Task: estimate the r²SCAN result for a Zn atom (with a share of the trapped electrons; neighbours O at 1.96, 2.10 and 2.49 Å; nearest metal Ga at 2.60 Å; 2.11 Å from the defect) at an O vacancy holding one H (charge -1; as H on metal; the missing O was bonded to 2 In and 2 Zn; nearest metals Zn at 1.8 Å, In at 2.1 Å, Zn at 2.1 Å, In at 2.4 Å and Ga at 3.3 Å) in amorphous InGaZnO4 (cooled at 270 K/ps) (remark: such values missed their lab check; a learned potential made the glass; it may ionize in a larger cell; metals trap two of the electrons, and in HSE06 such forms are almost never as stable as charge +1).
Answer: quadrupole coupling C_Q of ⁶⁷Zn 28.1 MHz and field-gradient asymmetry η 0.78